First-principles data

The etch step (*Si)2(*SiH)SiH + HCl(g) → (*Si)(*SiH)SiHCl + *SiH (HCl breaking the Si-Si back bond; biaxially strained by +2%) on Si(100)(2×1) with two H atoms per dimer (one on each Si) (1.23 nm² supercell) was studied in transition-state theory on r²SCAN+rVV10 (remark: this method missed its lab check on barriers), where its log₁₀ of the barrier-crossing rate (s⁻¹ per free site) from the gas phase at 25 °C and 1 Torr equals -14.6, its log₁₀ of the barrier-crossing rate (s⁻¹ per free site) from the gas phase at 250 °C and 1 Torr equals -7.0, its log₁₀ of the barrier-crossing rate (s⁻¹ per free site) from the gas phase at 600 °C and 1 Torr equals -2.8, its log10 k (k in s⁻¹, reaction from the adsorbed state, 25 °C) equals -8.4 and its log10 k (k in s⁻¹, reaction from the adsorbed state, 250 °C) equals 0.4.
Within transition-state theory on HSE06-D3(BJ)//r²SCAN+rVV10 with a ωB97M-V cluster correction, the etch step (*O)SiF3 + HF(g) → *OH + SiF4(g) (HF breaking the last Si-O back bond; once the site has reacted with 2 HF) on amorphous SiO2 terminated with free OH groups at 1.4 per nm² (surface Si with pre-reaction bonds to F of 1.56, 1.57 and 1.58 Å and to O of 1.59 Å, of which the 1.59 Å one breaks, lateral cell area 1.45 nm²) (remark: r2SCAN+rVV10 missed its lab check on barriers; one patch of a glass that a learned potential made; one site of one small amorphous model; the surface is metastable, as it has a lower form) is found to have a log₁₀ of the barrier-crossing rate (s⁻¹ per free site) from the gas phase at 25 °C and 1 Torr of -9.7, a log₁₀ of the barrier-crossing rate (s⁻¹ per free site) from the gas phase at 250 °C and 1 Torr of -4.5, a log₁₀ of the barrier-crossing rate (s⁻¹ per free site) from the gas phase at 600 °C and 1 Torr of -1.6, a log10 k (k in s⁻¹, reaction from the adsorbed state, 25 °C) of -7.0, a log10 k (k in s⁻¹, reaction from the adsorbed state, 250 °C) of 1.6 and a log10 k (k in s⁻¹, reaction from the adsorbed state, 600 °C) of 6.2.
Within transition-state theory on RPBE//r²SCAN+rVV10, the reaction SiH4(g) + Cl* → H* + SiH3Cl(g) (exchange with a surface group; the two bonds swap partners) at a surface Si atom on Cl-covered Si(001)-2×1, with one Ge atom just under the site (2.36 nm² cell) (remark: not checked against measurements) is found to have a log10 r (r in s⁻¹ per free site), from the gas phase at 1 Torr and 400 °C of -13.6, a log10 r (r in s⁻¹ per free site), from the gas phase at 1 Torr and 600 °C of -9.8, a log10 r (r in s⁻¹ per free site), from the gas phase at 1 Torr and 800 °C of -7.3 and a log10 r (r in s⁻¹ per free site), from the gas phase at 1 Torr and 1000 °C of -5.6.
Within transition-state theory on r²SCAN+rVV10, the etch step (*Ge)2GeF2 + H2O(g) → (*Ge)GeF2(OH) + *GeH (H2O breaking the Ge-Ge back bond; once the site has reacted with 1 HF) on Ge(100)(2×1) with two H atoms per dimer (one on each Ge) (1.28 nm² supercell) (remark: this method missed its lab check on barriers) is found to have a log₁₀ of the barrier-crossing rate (s⁻¹ per free site) from the gas phase at 25 °C and 1 Torr of -16.5, a log₁₀ of the barrier-crossing rate (s⁻¹ per free site) from the gas phase at 250 °C and 1 Torr of -8.3, a log₁₀ of the barrier-crossing rate (s⁻¹ per free site) from the gas phase at 600 °C and 1 Torr of -3.8, a log10 k (k in s⁻¹, reaction from the adsorbed state, 25 °C) of -13.0, a log10 k (k in s⁻¹, reaction from the adsorbed state, 250 °C) of -2.6 and a log10 k (k in s⁻¹, reaction from the adsorbed state, 600 °C) of 3.0.
Within transition-state theory on ωB97M-V//r²SCAN+rVV10, the reaction SiH4(g) → SiH3* + H* (dissociative adsorption; SiH3 goes to the C atom and H to the Si atom) at an atom of a step's edge and a top atom bonded to it (bare C and bare Si) on otherwise hydrogen-terminated 4H-SiC(0001) surface with steps one bilayer high (surface cell area 2.62 nm²) (remark: r2SCAN+rVV10 missed its lab check on barriers) is found to have a log10 r (r in s⁻¹ per free site), from the gas phase at 1 Torr and 1100 °C of 3.2, a log10 r (r in s⁻¹ per free site), from the gas phase at 1 Torr and 1350 °C of 3.2, a log10 r (r in s⁻¹ per free site), from the gas phase at 1 Torr and 1600 °C of 3.2, a log10 of the surface reaction rate constant in s⁻¹, starting from the adsorbed state, at 1100 °C of 10.7 and a log10 of the surface reaction rate constant in s⁻¹, starting from the adsorbed state, at 1350 °C of 10.8.
The etch step (*N)2(*NH)Si(NH2) + HBr(g) → (*N)2(*NH)SiBr + NH3(g) (HBr replacing NH2) on β-Si3N4(0001) terminated with 6.0 NH2/nm² and 6.0 NH/nm² (surface unit cell of 1.50 nm²) was studied in transition-state theory on rev-vdW-DF2//r²SCAN+rVV10 (remark: r2SCAN+rVV10 missed its lab check on barriers; a higher saddle may lie on the way; the saddle covers only a later part of the step), where its log10 r (r in s⁻¹ per free site) from the gas phase at 1 Torr, 25 °C equals -12.2, its log10 r (r in s⁻¹ per free site) from the gas phase at 1 Torr, 250 °C equals -5.8, its log10 r (r in s⁻¹ per free site) from the gas phase at 1 Torr, 600 °C equals -2.4, its log₁₀ k at 25 °C (k in s⁻¹, from the initial state) equals -17.3, its log₁₀ k at 250 °C (k in s⁻¹, from the initial state) equals -4.2 and its log₁₀ k at 600 °C (k in s⁻¹, from the initial state) equals 2.8.